Computed values

With DFT-r2SCAN, we obtain for Rh2MgBa3O9 [P63/mmc] a N_5d(EF) of Ba in states/(eV·Ba atom) of 0.040, a N_4d(EF) of Rh in states/(eV·Rh atom) of 0.84 and a N_2p(EF) of O in states/(eV·O atom) of 0.22.